{"compound": "Sr4Zn2Ge", "space_group": "Pnma", "system": "(010) surface", "method": "PET-MAD, on structures that it relaxed and DFT didn't", "remark": "on (010), N next to Sr, H to Sr and Zn", "NH3 dissociation barrier from the adsorbed state, with energies and relaxed structures from a machine-learned interatomic potential [eV]": 0.75, "MLIP transition-state energy for NH3 dissociation on MLIP-relaxed structures [eV]": -0.08, "machine-learned force field (MLFF) energy of side-by-side NH3 dissociation products at MLFF-optimized geometries [eV]": -1.87}
{"compound": "Sc2AsS", "space_group": "P63/mmc", "system": "(10-10) slab", "method": "PET-MAD, on structures that it relaxed and DFT didn't", "remark": "on (10−10), N next to Sc, H to As and Sc", "NH3 dissociation barrier from the adsorbed state, with energies and relaxed structures from a machine-learned interatomic potential [eV]": 0.99, "MLIP transition-state energy for NH3 dissociation on MLIP-relaxed structures [eV]": -0.31, "machine-learned force field (MLFF) energy of side-by-side NH3 dissociation products at MLFF-optimized geometries [eV]": -0.79}